Simulation summary

r2SCAN run on tetragonal Hf2N (space group P42/mnm, #136) finished: crystallographic density Dx = 13.37 g/cc, cohesive energy = 7.19 eV per atom, density of states at the Fermi level = 0.403 per eV per atom
r²SCANh run on B1 BaTe finished: calculated bandgap energy = 2.5 eV
r2SCAN run on CuNi3O6 (space group P-1), (01-1) surface finished: WF = 6.5 eV
r²SCAN, quasi-harmonic to first order run on tetragonal Fe2Ni3 (space group I4/mmm, #139) finished: average linear CTE at 300 K (r2SCAN) = 12.15 10⁻⁶/K, average linear thermal expansion coefficient from 300 to 1000 K calculated with r2SCAN = 13.0 10⁻⁶/K, r2SCAN-calculated mean Grüneisen constant at 300 K = 2.02, (∂P/∂T)_V at 300 K (r2SCAN) = 7.07 MPa/K
anisotropic Eliashberg theory in r²SCAN run on tetragonal Zr4NbN4 (space group I4/m, #87) finished: superconducting transition temperature from anisotropic Eliashberg theory in r2SCAN, including any correction for spin-orbit coupling = 2.1 K
r2SCAN run on tetragonal CaAs2O6 (space group P42/mnm, #136) finished: E_f = -1.6 eV per atom
r2SCAN run on monoclinic ZrSnO4 (space group P2/c, #13), temperature: 300, grain: 20 finished: lattice thermal conductivity along [001] at 300 K obtained by solving the BTE with r2SCAN force constants = 13.76 W m-1 K-1
HSE06 run on CuPdS2 (space group Pmna) finished: calculated bandgap energy = 0.0 eV
r²SCAN+rVV10 run on tetragonal Cd2GeSe4 (space group I-4, #82) finished: LTC in the direction of easiest heat flow at 300 K from the phonon Boltzmann equation at the r2SCAN level = 4.12 W m-1 K-1
r2SCAN run on CaCu5-type LaNi5 (21-30) finished: WF = 3.5 eV; vs measured: LaNi5 (phase not stated): work function 3.47 eV (1200 to 1450 K, thermionic, at maximum emission current, thermionic emission)
r2SCAN run on orthorhombic HfMoN2 (space group Pnma, #62) finished: crystallographic density Dx = 11.59 g/cc, signed distance to the hull of all other phases (positive above) = 15 meV atom⁻¹, cohesive energy = 6.65 eV per atom, density of states at the Fermi level = 0.25 per eV per atom
Boltzmann equation in r²SCAN, with Ag's mass set to 63.5 run on kesterite Ag2ZnSnS4, temperature: 300, grain: 20, mass of: Ag, mass: 63.5 finished: Tr(κph)/3 at T = 300 K from the phonon Boltzmann equation at the r2SCAN level, with one atomic species assigned a different mass = 1.20 W m-1 K-1, maximum directional κL at 300 K from the r2SCAN phonon Boltzmann transport equation with one element's mass modified = 1.22 W m-1 K-1, minimum over directions of the lattice thermal conductivity κl at 300 K from r2SCAN Boltzmann transport with mass substitution on one element = 1.17 W m-1 K-1, r2SCAN-BTE phonon thermal conductivity anisotropy factor (highest/lowest direction) at 300 K after changing the atomic mass of one element = 1.05, orientationally averaged lattice thermal conductivity κl at 300 K with monoisotopic elements and mass substitution on one species (Peierls–Boltzmann equation, r2SCAN) = 1.21 W m-1 K-1, mean fractional linewidth ⟨Γ/ω⟩ at T = 300 K from the phonon BTE (r2SCAN, one element assigned a different mass) = 4.68 %